Simulation summary

| Formula | Case | Method | Remark | Ga 1s binding energy shift in the initial-state approximation, relative to the Ga mean in the pristine film [eV] | Initial-state Ga 1s core-level binding energy shift relative to the same atom in the defect-free structure [eV] |
|---|---|---|---|---|---|
| low-density amorphous InGaZnO4 (5.53 g/cm³) | Ga atom (bonded to 4 O; 2.48 Å from the defect) at an O vacancy (charge 0; the missing O was bonded to 1 In and 2 Ga; nearest metals Ga at 1.6 Å, In at 1.7 Å, Ga at 2.5 Å, Zn at 3.0 Å and Ga at 3.5 Å) | r2SCAN | not checked against measurements; a learned potential made the glass; with the core hole its sign may differ | 0.14 | 0.21 |